Calculated properties

r2SCAN on HSE06 geometries gives Sn on the Hf site in monoclinic hafnium(IV) oxide (charge +1, spin 1/2, about C1 symmetry, nucleus: O with 1 Sn at 2.03 Å and 2 Hf at 2.05 to 2.15 Å, 2.73 Å from the atom with the most spin) a quadrupole coupling eQVzz/h of ¹⁷O of -2.70 MHz and a net spin on the atom (in its Voronoi cell) of 0.041 electrons.
r2SCAN on HSE06 geometries predicts that C on the O site next to P on the Si site in quartz (silicon(IV) oxide) [P3<sub>2</sub>21, #154] (charge 0, spin 1/2, about C1 symmetry, nucleus: O with 2 Si at 1.60 to 1.62 Å, 2.77 Å from the atom with the most spin) has a quadrupole coupling eQVzz/h of ¹⁷O of -5.04 MHz and a net spin on the atom (in its Voronoi cell) of 0.004 electrons.
r2SCAN on HSE06 geometries gives As on the O site in corundum (aluminum(III) oxide) (charge 0, spin 1/2, about C2 symmetry, nucleus: O with 4 Al at 1.88 to 1.98 Å, 2.77 Å from the atom with the most spin, mean of 2 alike) a quadrupole coupling eQVzz/h of ¹⁷O of 1.94 MHz and a net spin on the atom (in its Voronoi cell) of 0.071 electrons.
r2SCAN on HSE06 geometries predicts that Ge on the Ti site in anatase titanium(IV) oxide [I4<sub>1</sub>/amd, #141] (charge +1, spin 1/2, about Cs symmetry, nucleus: O with 3 Ti at 1.92 to 2.00 Å, 2.72 Å from the atom with the most spin, mean of 2 alike) has a quadrupole coupling eQVzz/h of ¹⁷O of -1.00 MHz and a net spin on the atom (in its Voronoi cell) of 0.049 electrons.
r2SCAN on HSE06 geometries gives a Zn monovacancy next to a H interstitial defect in indium gallium zinc oxide (InGaZnO<sub>4</sub>) [P2/m, #10] (Ga and Zn ordered in rows, charge 0, spin 1/2, about C1 symmetry, nucleus: O with 1 Ga at 1.94 Å and 3 In at 2.21 to 2.23 Å, 2.67 Å from the atom with the most spin) (remark: this charge is never the stable one) a quadrupole coupling eQVzz/h of ¹⁷O of -1.44 MHz and a net spin on the atom (in its Voronoi cell) of 0.046 electrons.
r2SCAN on HSE06 geometries predicts that an O self-interstitial next to an O self-interstitial in hafnium zirconate (HfZrO<sub>4</sub>) [Pc, #7] (polar orthorhombic phase, Hf and Zr in alternate (001) planes, charge +1, spin 1/2, about C1 symmetry, nucleus: O with 2 Zr at 2.07 to 2.18 Å and 1 Hf at 2.08 Å, 2.64 Å from the atom with the most spin) (remark: this charge is never the stable one) has a quadrupole coupling eQVzz/h of ¹⁷O of 2.04 MHz and a net spin on the atom (in its Voronoi cell) of 0.022 electrons.
r2SCAN on HSE06 geometries predicts that N on the O site next to an O monovacancy in β-gallium sesquioxide [C2/m, #12] (charge 0, spin 1/2, on the O site with 3 Ga at a mean 1.91 Å and the O site with 4 Ga at a mean 2.01 Å, about Cs symmetry, nucleus: O with 3 Ga at 1.84 to 1.95 Å, 1.85 Å from the atom with the most spin, mean of 2 alike) (remark: this charge is never the stable one) has a quadrupole coupling eQVzz/h of ¹⁷O of 6.55 MHz and a net spin on the atom (in its Voronoi cell) of 0.063 electrons.
r2SCAN on HSE06 geometries gives Cu on the Zr site in baddeleyite (zirconium(IV) oxide) (charge 0, spin 1/2, about C1 symmetry, nucleus: O with 3 Zr at 2.08 to 2.18 Å and 1 O at 2.38 Å, 2.38 Å from the atom with the most spin) a quadrupole coupling eQVzz/h of ¹⁷O of -2.69 MHz and a net spin on the atom (in its Voronoi cell) of 0.191 electrons.
DFT-HSE06 predicts that N on the O site next to N on the O site in wurtzite zinc monoxide (charge +1, spin 1/2, about C1 symmetry, nucleus: O with 4 Zn at 1.92 to 1.98 Å, 3.82 Å from the atom with the most spin) (remark: this charge is never the stable one; the sign means little, as η is near 1) has a quadrupole coupling eQVzz/h of ¹⁷O of 0.91 MHz and a field-gradient asymmetry η of 0.91.
r2SCAN on HSE06 geometries gives Fe on the In site in bixbyite diindium trioxide [Ia-3, #206] (charge +2, spin 3/2, on the In site with 6 O at a mean 2.18 Å, about S6 symmetry, nucleus: O with 4 In at 2.10 to 2.27 Å, 4.04 Å from the atom with the most spin, mean of 6 alike) a quadrupole coupling eQVzz/h of ¹⁷O of -1.47 MHz and a net spin on the atom (in its Voronoi cell) of 0.018 electrons.